Computed values

## orthorhombic Y3Ge5(010)/trigonal CaCd2P2(0001) junction
r2SCAN+rVV10 results
shortest film–substrate distance: 2.42 Å
interfacial dipole energy: 0.292 eV

## bcc Na(110)/hexagonal NbAu2(10-10) junction
r2SCAN+rVV10 results
shortest film–substrate distance: 2.78 Å
contact potential Vc: -2.55 eV

## I-42d CaGeN2(001) on P-4m2 Si3Ge(110) [diamond structure (100)]
r2SCAN+rVV10 with HSE06 band edges results
valence band offset (CaGeN2 relative to Si3Ge): -0.877 eV
conduction band offset (CaGeN2 relative to Si3Ge): 2.31 eV

## V(110) bonded to TiN(001) (rock salt structure)
r2SCAN+rVV10 results
interfacial cleavage energy: 3.58 J m⁻²
Wad (capped at 2γ_metal): 3.58 J m⁻²
Young–Dupré contact angle: 77.0 °
interfacial distance: 1.89 Å

## Fm-3m Ag(100) on Pm-3m BaMoO3(100)
r2SCAN+rVV10 results
work of separation (WoS): 1.39 J m⁻²
shortest film–substrate distance: 2.45 Å
contact potential Vc: 1.06 eV

## cubic Xe(110)/M'-GdTaO4(11-1) junction, coincidence cell 3
r2SCAN+rVV10 results
work of separation (WoS): 0.143 J m⁻²
shortest film–substrate distance: 3.42 Å
interfacial dipole energy: -0.0758 eV

## Fm-3m Au(100) on I-42d AgInTe2(001)
r2SCAN+rVV10 results
remark: this method failed a lab check: work of separation
work of separation (WoS): 1.52 J m⁻²

## Mg2CdO3 (P-3m1)
r2SCAN results
ρ: 5.49 g/cm3
E_hull (compound itself excluded from the hull): 53 meV atom⁻¹
cohesive energy: 4.52 eV/atom

## interface of Zn0.5Cd0.5Se with Cd0.625Mg0.375S0.8125Se0.1875, pseudomorphic on InP(001)
HSE06 with spin–orbit coupling results
conduction band offset (Cd0.625Mg0.375S0.8125Se0.1875 relative to Zn0.5Cd0.5Se): 0.179 eV
valence band offset (Zn0.5Cd0.5Se relative to Cd0.625Mg0.375S0.8125Se0.1875): 0.657 eV
computed Eg(Zn0.5Cd0.5Se): 1.75 eV
computed Eg(Cd0.625Mg0.375S0.8125Se0.1875): 2.59 eV

## ZnMoO4 (P-1)
r2SCAN results
ρ: 4.34 g/cm3
E_hull (compound itself excluded from the hull): -24 meV atom⁻¹
cohesive energy: 5.06 eV/atom
measured: density = 4.34 g/cm³

## Ca deposited on CdS(10-10)
r2SCAN results
interfacial energy γ: -5.03 J m⁻²

## Bi deposited on AlGaAs2(001)
r2SCAN with HSE06 band edges results
remark: this method failed a lab check: a barrier's change between two contacts on one III–V crystal; this method failed a lab check: a barrier's change between two nitrides or other such compounds on Si or Ge
electron barrier height: 0.756 eV
hole barrier height: 0.984 eV

## Ag(111) bonded to LiNbO3(11−20) (lithium niobate structure)
r2SCAN+rVV10 results
interfacial distance: 2.25 Å

## tetragonal LaOF(001)/cubic Ge(100) heterojunction, coincidence cell 2
r2SCAN+rVV10 with HSE06 band edges results
valence band offset (LaOF relative to Ge): -3.63 eV
conduction band offset (LaOF relative to Ge): 2.09 eV

## Nb3Zr deposited on a-HfO2
r2SCAN with HSE06 band edges results
remark: a learned potential made the glass; doubtful
hole barrier height: 4.25 eV

## RuAl(110) on CaF2(110) (fluorite structure)
r2SCAN+rVV10 results
remark: this method failed a lab check: a work of adhesion's change between two substrates
interfacial cleavage energy: 0.600 J m⁻²
Wad (capped at 2γ_metal): 0.599 J m⁻²
Young–Dupré contact angle: 141 °

## hexagonal LaBr3(10-11)/cubic BaSnO3(100) junction
r2SCAN+rVV10 results
work of separation (WoS): 0.525 J m⁻²
shortest film–substrate distance: 2.12 Å
interfacial dipole energy: 1.25 eV

## Im-3m V(100) on I4/mmm Sr2TiO4(001)
r2SCAN+rVV10 with HSE06 band edges results
remark: this method failed a lab check: a barrier's change between two metals on one substrate
electron barrier height: -0.0581 eV
hole barrier height: 3.59 eV

## F-43m CuCl(110) on P63mc ZnO(11-20)
r2SCAN+rVV10 with HSE06 band edges results
valence band offset (CuCl relative to ZnO): 1.62 eV
conduction band offset (CuCl relative to ZnO): 1.46 eV

## cubic AlP(110)/trigonal HfS2(0001) heterojunction
r2SCAN+rVV10 with HSE06 band edges results
valence band offset (AlP relative to HfS2): 0.508 eV
conduction band offset (AlP relative to HfS2): 0.927 eV

## fcc Au(110)/monoclinic HgCdO2(11-1) interface
r2SCAN+rVV10 with HSE06 band edges results
remark: this method failed a lab check: a barrier's change between two metals on one substrate
electron barrier height: 0.192 eV
hole barrier height: 1.66 eV

## tetragonal HgCdTe2(001) [zincblende (100)]/cubic SrZrO3(100) junction
r2SCAN+rVV10 results
work of separation (WoS): 0.503 J m⁻²
shortest film–substrate distance: 2.32 Å
interfacial dipole energy: 1.41 eV

## 2H-CuScO2 (P63/mmc)
r2SCAN results
ΔEf: -2.6 eV/atom

## rhombohedral B6As(01-12)/cubic SrTiO3(110) junction
r2SCAN+rVV10 results
work of separation (WoS): 2.56 J m⁻²
shortest film–substrate distance: 1.43 Å
interfacial dipole energy: 1.21 eV